{"formula": "5-layer stack of WS2 in AbA BcB CbC BaB AcA stacking", "case": "sites labeled bottom to top, uppercase for anions and lowercase for cations", "xc": "LDA", "remark": "not checked against measurements", "valence band maximum relative to the vacuum above [eV]": -5.395, "conduction band minimum relative to the vacuum above [eV]": -4.478}
{"formula": "Si0.5Ge0.5(100)-(2×1), with one H on each dimer atom", "case": "etch step (*Ge)2(*SiH)GeH + H2O(g) → (*Ge)(*SiH)GeH(OH) + *GeH (H2O breaking the Ge-Ge back bond), 1.22 nm² cell", "xc": "transition-state theory on ωB97M-V//r²SCAN+rVV10", "remark": "r2SCAN+rVV10 missed its lab check on barriers; one random arrangement of the alloy", "log10 of the rate of crossing the barrier in s⁻¹ (from the gas at 1 Torr, per free site, 25 °C)": -23.6, "log10 of the rate of crossing the barrier in s⁻¹ (from the gas at 1 Torr, per free site, 250 °C)": -12.4, "log10 of the rate of crossing the barrier in s⁻¹ (from the gas at 1 Torr, per free site, 600 °C)": -6.4, "log10 of the rate constant of crossing the barrier in s⁻¹ (from the adsorbed state, 25 °C)": -18.1, "log10 of the rate constant of crossing the barrier in s⁻¹ (from the adsorbed state, 250 °C)": -5.6}
{"formula": "acetone adsorbed on amorphous Si2N2O with 1.7 NH2, 3.4 OH and 3.4 NH per nm²", "case": "molecular adsorbate, areal density 0.85 nm⁻²", "xc": "r²SCAN+rVV10", "remark": "one small patch, and a learned potential made the glass; the surface is metastable, as it has a lower form", "shortest bond from adsorbate O to surface Si [Å]": 1.70, "shortest bond from adsorbate C to surface N [Å]": 1.48, "shortest hydrogen bond (O-H···O, from the surface's H to the acceptor) [Å]": 1.89, "largest change in C-O bond length on adsorption [Å]": 0.219}
{"formula": "aqueous cleavage of the Si-N bond of Si(NHSiH3)3-NH2 (a cluster model of silicon nitride) by water (helped by acetic acid)", "case": "1 M etchant, 3 more waters treated explicitly, associative channel", "xc": "ωB97M-V/C-PCM//B3LYP-D4", "remark": "this method missed its lab check; in ωB97M-V/SMD it lies below a neighboring minimum, so is no barrier from that side", "Gibbs energy of the second transition state relative to the separated reactants (H transfer, 25 °C) [kJ/mol]": 25.6, "Gibbs energy of the third transition state relative to the separated reactants (Si-N breaks, 25 °C) [kJ/mol]": 20.6}
{"formula": "the reaction SiCl3CH3* → SiCl2CH3* + Cl* on Si-terminated TiSi(210) (axes b < c < a)", "xc": "harmonic transition-state theory on r²SCAN+rVV10//rev-vdW-DF2", "remark": "the same calculation in rev-vdW-DF2 missed its lab check on barriers", "log10 of the forward rate constant in s⁻¹ (200 °C)": 8.2, "log10 of the forward rate constant in s⁻¹ (300 °C)": 8.9, "log10 of the forward rate constant in s⁻¹ (400 °C)": 9.4, "log10 of the backward rate constant in s⁻¹ (300 °C, per site at unit coverages)": -2.2, "log10 of the reaction probability per collision from the gas (300 °C)": -2.1}
{"formula": "TiN", "sg": "Fm-3m, no. 225", "case": "free-standing wire, 0.48 nm across and running along [111],, 14 atoms/cell, cell formula Ti7N7, 300 K, I ∥ wire axis, site-projected within atomic spheres", "xc": "r²SCAN", "remark": "magnetic here, unlike the bulk, perhaps spuriously; another spin state competes; very sensitive to the Fermi level", "share of the ballistic conductance (on the undercoordinated atoms) [%]": 90.0}
{"formula": "8-formula-unit perovskite CaTiO3 cell containing 2 Ta in place of Ti and 1 vacant Ca site", "case": "zero-stress geometry in P1, lowest-energy atomic arrangement found, axes chosen so that apc ≤ bpc ≤ cpc", "xc": "GGA-PBEsol", "remark": "not checked against measurements; the cell is polar, so this may be a frozen ferroelectric's response; includes local shifts around the defects", "ionic polarization from formal charges [μC/cm²]": 14.3}
{"formula": "a-SiO2 with an OH site density of 4.1 sites/nm²", "case": "reaction [C2H3O2]* + Hf(NMe2)4 → NMe2* + [C2H3O2]Hf(NMe2)3 (Hf(NMe2)4 = tetrakis(dimethylamido)hafnium) at a full inhibitor layer of acetic acid (bound by AcOH + OH* → C2H3O2* + H2O; 3.4 per nm²), surface cell area 1.45 nm², p = 10 Pa", "xc": "transition-state theory on HSE06-D3(BJ)//r²SCAN+rVV10", "remark": "not checked against measurements; one patch of a glass that a learned potential made; the slab has a lower form; with estimated vibrations", "Arrhenius activation energy of desorption of the gaseous product (250 °C) [eV]": 0.92, "log10 of the rate constant of desorption of the gaseous product in s⁻¹ (250 °C)": 12.2}
{"formula": "low-density amorphous InGaZnO4 (4.75 g/cm³)", "case": "Ga atom (bonded to 4 O; 3.17 Å from the defect) at interstitial H (charge -1; as H on metal; nearest metals In at 1.9 Å, In at 1.9 Å, Ga at 3.2 Å, Ga at 3.2 Å and Zn at 3.3 Å)", "xc": "LAK on r²SCAN geometries", "remark": "such values missed their lab check; a learned potential made the glass; usually not the lowest form at this charge; includes a lasting rearrangement of the glass", "quadrupole coupling C_Q of ⁷¹Ga [MHz]": -12.8}
{"formula": "freestanding (-201)-oriented film of θ-phase Al2O3 (C2/m, 2 cation layers thick)", "case": "indexed with a = 11.8 Å, b = 2.9 Å, c = 5.6 Å, no adsorbates", "xc": "HSE06 on r²SCAN+rVV10 geometries", "remark": "not checked against measurements; the film left that phase as it relaxed, and what it became depends on the search; the k-mesh can miss a band edge", "ionisation energy (face with the higher vacuum level) [eV]": 9.35, "ionisation energy (face with the lower vacuum level) [eV]": 7.67, "electron affinity (face with the higher vacuum level) [eV]": 3.89, "electron affinity (face with the lower vacuum level) [eV]": 2.20, "computed band gap (counting any surface states) [eV]": 5.47}
{"formula": "diamond cubic Si", "sg": "Fd-3m, no. 227", "case": "iron–zinc defect pair (Fe_i–Zn_Si), total magnetization (μB): 4 for q = 0, 3 for q = -1", "xc": "HSE", "remark": "the carrier changes its orbital on the way; from an extrapolated curve; such barriers missed their lab check, and real ones can be far lower", "classical capture barrier from the configuration-coordinate curves (electron capture at charge 0) [eV]": 0.20, "classical capture barrier from the configuration-coordinate curves (hole capture at charge -1) [eV]": 2.22}
{"formula": "the reaction CH2* → CH* + H* on Ir(211)", "xc": "RPBE//rev-vdW-DF2", "remark": "not checked against measurements", "reaction energy (each species adsorbed separately) [eV]": -0.27}
{"formula": "amorphous In-Ga-Zn-O (In:Ga:Zn = 3:1:2)", "case": "Zn atom (bonded to 4 O at 1.92 to 2.14 Å), non-defective cell, melt-quench realization 5", "xc": "r²SCAN with semicore states", "remark": "such values missed their lab check; a learned potential made the glass", "quadrupole coupling C_Q of ⁶⁷Zn [MHz]": 27.2}
{"formula": "Zn+Ti co-substituted AlN in the zinc blende structure (cation site fractions: Zn 25%, Ti 25%)", "case": "no applied stress, one SQS realization with cell contents Al24Zn12Ti12N48", "xc": "GGA-PBEsol", "remark": "the same calculation in HSE06 missed its lab check", "computed band gap (counting any defect levels) [eV]": 1.01}
{"formula": "clean NiAl(110)", "case": "surface Al atom (bonded to 6 Ni and 4 Al, and to O of the adsorbate; 0.1 Å above the adsorbate-free surface's top heavy atom; one of 2 alike) beside intact adsorbed SO2, surface concentration Γ = 1.08 nm⁻²", "xc": "r²SCAN ΔSCF on r²SCAN+rVV10 geometries", "remark": "its lab check passed, but had no case like this", "core-level Al 2p3/2 binding-energy shift (relative to the substrate's own line) [eV]": 0.38, "initial-state part of the Al 2p3/2 shift (relative to the substrate's own line) [eV]": 0.36, "final-state (screening) part of the Al 2p3/2 shift (relative to the substrate's own line) [eV]": 0.02}
{"formula": "amorphous SiOₓ with x = 1.5 (modelled as Si44O66)", "case": "reaction Si-O + HF → Si-F + H-O of one molecule with one Si-O bond, at one 1.63 Å bond picked as typical, with the attacked Si bonded to 3 O and 1 Si, and the leaving O to 2 Si at an angle of 137° to the bond", "xc": "r²SCAN on r²SCAN+rVV10 geometries", "remark": "the same calculation in r2SCAN+rVV10 missed its lab check on reaction energies; the glass is a bond-switching model", "reaction energy (from the free gas and the empty glass, negative if favourable) [eV]": 0.48}
{"formula": "rutile SnO2", "sg": "P42/mnm, no. 136", "case": "hafnium atom occupying a tin lattice site (Hf_Sn), charge state 0", "xc": "r²SCAN", "Bader charge of O (mean over 6 atoms 2.1 Å from the defect's centre) [e]": -1.30, "Bader charge of Sn (mean over 2 atoms 3.2 Å from the defect's centre) [e]": 2.58, "Bader charge of O (mean over 4 atoms 3.6 Å from the defect's centre) [e]": -1.29, "Bader charge of Sn (mean over 3 atoms 3.7 Å from the defect's centre) [e]": 2.58, "Bader charge of O (mean over 2 atoms 4.7 Å from the defect's centre) [e]": -1.29}
{"formula": "aq. reaction producing GeF(SiH3)3 + H2 from HF + GeH(SiH3)3", "case": "1 M undissociated species in pure water, implicit solvent only", "xc": "ωB97M-V/SMD//B3LYP-D4", "remark": "checked against only a few measurements; the continuum hydrates HF too weakly", "Gibbs energy of reaction at 25 °C [kJ/mol]": -15.0, "electronic energy of reaction [kJ/mol]": -9.3}
{"formula": "gas-phase reaction GeCl4(AsH3) → GeCl4 + AsH3", "xc": "ωB97M-V//PBE0-D3(BJ)", "remark": "not checked against measurements; a ligand is only loosely held", "bond dissociation enthalpy at 298 K [kJ/mol]": 3.9, "Gibbs energy of reaction at 298 K and 1 bar [kJ/mol]": -22, "Gibbs energy of reaction at 500 K and 1 bar [kJ/mol]": -44, "Gibbs energy of reaction at 700 K and 1 bar [kJ/mol]": -67}
{"formula": "reactant complex of the gas-phase protolysis Ni(tmeda)Cl2 + CH3OH → Ni(tmeda)(CH3O)Cl + HCl", "case": "triplet; tmeda: tetramethylethylenediamine", "xc": "PW6B95-D3(BJ)//ωB97X-D3(BJ)", "remark": "not checked against measurements", "enthalpy at 298 K relative to the separated reactants [kJ/mol]": -56.9}
{"formula": "near-interface O vacancy in HfO2/Si(001)", "case": "3.8 Å into the amorphous HfO2 from interface 1, the upper (001) face of Si against HfO2, at a site bonded to 4 Hf, Fermi level at the VBM of Si, against O2 molecules", "xc": "r²SCAN", "remark": "one site in one model; not converged with the cell's size; a lower structure may be missing; not checked against measurements", "formation energy (charge +2) [eV]": 2.95}
{"formula": "the gas-phase dissociative electron attachment e⁻ + ZrClBr → ZrBr + Cl⁻", "xc": "B2GP-PLYP-D3(BJ)//ωB97X-D3(BJ)", "remark": "not checked against measurements; a ground state's spin is unsure", "thermochemical threshold energy at 0 K [eV]": 1.92}
{"formula": "one Fe atom on free-standing monolayer 1H-MoS2 with two S vacancies, one in each face and as close as they can be", "case": "where it lands, in a periodic sheet of 79 atoms", "xc": "r²SCAN+rVV10", "highest filled level relative to the vacuum (on the atom's side) [eV]": -5.14, "lowest empty level relative to the vacuum (on the atom's side) [eV]": -4.61}
{"formula": "zinc-blende GaAs", "sg": "F-43m, no. 216", "case": "vacancy–nitrogen defect pair (V_As–N_As), charge -1, C1 symmetry, local vibrational mode: the 2nd highest of 3", "xc": "RPBE at r²SCAN's lattice", "harmonic wavenumber (64-site cell, one k-point) [cm-1]": 442}
{"formula": "PF adsorbed on Ni-terminated δ-Ni2Si(100) (axes b < a < c)", "xc": "rev-vdW-DF2", "remark": "this method missed its lab check", "formation energy (against HF(g), PH3(g) and H2(g)) [eV]": -1.64}
{"formula": "H3PO4(aq) + Ga(OH)2(SbH2)(H2O)(aq) → P(O)(OH)2(OGa(OH)2(H2O))(aq) + SbH3(aq)", "case": "1 M undissociated species in pure water, implicit solvent only", "xc": "PBE0-D3(BJ)/SMD//B3LYP-D4", "remark": "checked against only a few measurements", "Gibbs energy of reaction at 25 °C [kJ/mol]": -28.1}
{"formula": "gas-phase reaction Nb(NtBu)(NMe2)3 → Nb(NtBu)H(NMe2)2 + MeN=CH2", "xc": "PBE0-D3(BJ)", "magnitude of the transition state's imaginary frequency [cm-1]": 129, "C-H distance in the transition state (breaking bond) [Å]": 2.137, "Nb-N distance in the transition state (breaking bond) [Å]": 2.465, "Nb-H distance in the transition state (forming bond) [Å]": 1.869}
{"formula": "the reaction CHCHCHCCCHO* → CHCHCHCCCO* + H* on Ru(10-11)", "xc": "RPBE//rev-vdW-DF2", "activation barrier from the adsorbed reactant [eV]": 0.90}
{"formula": "reaction 1/2 [ScBr3]2(g) + 3 [AlI3]2(g) + 6 H2(g) → Al3Sc(s) + 3 AlBrI2(g) + 12 HI(g)", "xc": "r²SCAN+rVV10//rev-vdW-DF2", "remark": "this method missed its lab check, putting depositions too far uphill", "electronic reaction energy [eV]": 15.33, "reaction free energy with each gas at 1 bar (200 °C) [eV]": 10.76, "reaction free energy with each gas at 1 bar (300 °C) [eV]": 9.92, "reaction free energy with each gas at 1 bar (400 °C) [eV]": 9.09}
{"formula": "oxygen vacancy near the a-Al2O3/a-InGaZn4O7 interface", "case": "0.7 Å into the amorphous Al2O3 from interface 1, total charge +1, reaction: H in the O vacancy → the vacancy + H on a nearby anion", "xc": "HSE", "remark": "one path at one site in one model; the products have a lower arrangement; not checked against measurements", "reverse barrier [eV]": 0.88, "reaction energy (final less initial state) [eV]": 0.87}
{"formula": "gas-phase dissociative ionization e⁻ + CuH(hfac) → CuH + hfac⁺ (rearranged) + 2 e⁻", "case": "hfac: hexafluoroacetylacetonato", "xc": "ωB97M-V//ωB97X-D3(BJ)", "remark": "not checked against measurements", "thermochemical threshold energy at 0 K [eV]": 12.71}
{"formula": "Ga-Zn-O in the amorphous phase (Ga:Zn at. ratio 1:2)", "case": "O atom (neighbours Zn at 1.94 Å (which has 4 O), Zn at 1.99 Å (4 O), Zn at 2.02 Å (4 O), Zn at 2.06 Å (5 O); 2.35 Å from the defect) at interstitial H (charge 0; as H on metal; nearest metals Zn at 1.7 Å, Zn at 1.8 Å, Zn at 1.9 Å, Zn at 2.8 Å and Zn at 3.5 Å)", "xc": "LAK on r²SCAN geometries", "remark": "a learned potential made the glass; the structure isn't a minimum in HSE06; this form is never the stable one in HSE06", "isotropic ¹⁷O hyperfine coupling [MHz]": -53.3, "principal ¹⁷O hyperfine value (smallest in size) [MHz]": -29.8, "principal ¹⁷O hyperfine value (middle in size) [MHz]": -30.3, "principal ¹⁷O hyperfine value (largest in size) [MHz]": -99.8}